Calculated properties

8H-zinc(II) sulfide by PBEsol → electron effective mass m* 0.17 mₑ; vs expt.: ZnS (phase not stated): electron mass 0.28 m_e (300 K)
anatase TiO2 (I41/amd), +1.5% shear strain between [001] and [110] by r²SCAN → electron effective mass m* 0.63 mₑ; vs expt.: unstrained TiO2 (anatase, I41/amd): electron mass 1 m_e (smallest effective mass, slightly oxygen-deficient)
beta-GaS (P63/mmc), -0.75% uniaxial strain along [11-20] by rev-vdW-DF2 (remark: doubtful) → electron effective mass m* 0.40 mₑ
Ag2GeS2Te (Cmc2_1, orthorhombic) by PBEsol → electron effective mass m* 0.07 mₑ
Al2GaPAs2 (Imm2, orthorhombic) by PBEsol (remark: doubtful: the differences between the cells may be largely numerical noise or rounding) → electron effective mass m* 0.32 mₑ
yttrium oxytungstate (C2/m, monoclinic) by r²SCAN (remark: doubtful) → electron effective mass m* 1.39 mₑ
HgMg2S3 (P3m1, trigonal) by PBEsol → electron effective mass m* 0.15 mₑ
SnPb4S3Se2 (I4/mmm, tetragonal) by MGGAC → electron effective mass m* 0.17 mₑ
In4Al2PAs5 (P3m1, trigonal) by r²SCAN → electron effective mass m* 0.07 mₑ
GaAl4P2As3 (I-4m2, tetragonal) by SG4 (remark: doubtful) → electron effective mass m* 0.31 mₑ
ScGe2SbTe5 (P3m1, trigonal), P = 1 GPa by TASK → electron effective mass m* 0.12 mₑ
tristrontium aluminate (I4/mmm, tetragonal), -2.4% biaxial strain parallel to (100) by LAK → electron effective mass m* 0.66 mₑ
γ-magnesium dihydride, under uniaxial strain of -1.6% in the [010] direction by PBEsol (remark: doubtful) → electron effective mass m* 0.52 mₑ
C2H6N10O2 (P-1, triclinic) by rVV10 (remark: doubtful: two programs disagree under rVV10) → electron effective mass m* 4.29 mₑ
Cu2ZnCdGa2S6 (P1, triclinic), -2.4% biaxial strain parallel to (001) by r2SCAN+D3(BJ) → electron effective mass m* 0.18 mₑ
FrK2Ag3Sb2 (R-3m) by r²SCAN → electron effective mass m* 0.27 mₑ